| compound | space group | case | functional | remark | hole mass (harmonic mean over directions) [m_e] |
|---|---|---|---|---|---|
| Sn3Ge3N8 | R3 | - | PBE+D3 | doubtful | 1.666 |
| AlNO4 | P3121 | +4.5% [0001]/[1-100] shear strain | r2SCAN meta-GGA | doubtful | 5.910 |